PbCu₁₆Cd₈Si₈Te₇S₂₄ (space group Cm, monoclinic) was studied in r2SCANh, where its magnetic moment equals 0.00 μB/atom.